a short-circuited Al(111)/wurtzite Al0.67Sc0.33N(0001)/Al(111) capacitor (8 cation planes thick, ordered alloy with zigzag chains of the rarer cation, fcc Al strained to fit the film, abrupt single-domain model, with 1 N added for each outermost cation at its top interface, polarized away from the top interface, at the interface that the polarization points toward) was studied in r2SCAN+rVV10 (remark: not checked against measurements; an electrode reconstructed), where its areal density of Al(film)–Al(electrode) contacts equals 3.6 per nm², its min. Al–Al contact length, film to electrode equals 2.77 Å, its mean separation of contacting Al atoms, one in the film and one in the electrode equals 2.77 Å, its N_contacts/A for Sc(film)–Al(electrode) equals 10.9 per nm², its shortest contact distance between film Sc and electrode Al atoms equals 3.14 Å and its mean contact distance between the film's scandium and the electrode's aluminum atoms equals 3.15 Å.